Compound & Case & Method & Remark & q_Zn (IAO, ground state) [e] \\
\hline
all-amorphous HfO$_{2}$-on-In$_{3}$GaZn$_{2}$O$_{8}$ stack & Zn atom (bonded to 4 O at 1.89 to 1.98 Å; 3.9 Å from the defect's centre; 0.3 Å into the amorphous In3GaZn2O8 from the interface) at interstitial O (charge 0; 0.4 Å into the amorphous In3GaZn2O8 from the interface) in a stack & HSE06 & one small model of the interface & 1.52 \\